DFT results

1. YInSi2O7 (C2): MS2 (remark: doubtful: it includes the strain energy of another functional's geometry) formation energy -2.74 eV/atom
2. LiBiO2 (P4mm): revPBE+D3(BJ) formation energy -1.46 eV/atom
3. ZrMo$_{3}$N$_{4}$ (#10): RPBE (remark: doubtful: it includes the strain energy of another functional's geometry) formation energy -0.47 eV/atom
4. WMoGe$_{2}$Si$_{2}$ (#123): PBE (remark: doubtful: it includes the strain energy of another functional's geometry) formation energy -0.20 eV/atom
5. Ni$_{2}$PF (#166): PBEsol formation energy -0.70 eV/atom
6. NbTi$_{2}$SnO$_{8}$ (#44): PBE formation energy -2.56 eV/atom
7. AuScAsCl (#156): LDA (remark: doubtful: it relaxed to a cell whose proportions differ from the given one's by over 8%) formation energy -0.74 eV/atom
8. AuInSSe (#156): r2SCAN+D3(BJ) (remark: doubtful: it includes the strain energy of another functional's geometry) formation energy -0.30 eV/atom
9. ScSbSeTe$_{2}$ (#160): rev-vdW-DF2 formation energy -0.78 eV/atom
10. Lu$_{2}$ScAlO$_{6}$ (#87): PBE (remark: doubtful: it includes the strain energy of another functional's geometry) formation energy -3.29 eV/atom
11. MoReS$_{2}$Se$_{2}$ (#156): PBEsol (remark: doubtful: it includes the strain energy of another functional's geometry) formation energy -0.51 eV/atom
12. Hf$_{3}$Sn$_{2}$Se$_{6}$Te$_{4}$ (#156): vdW-DF (remark: doubtful: it includes the strain energy of another functional's geometry) formation energy -0.73 eV/atom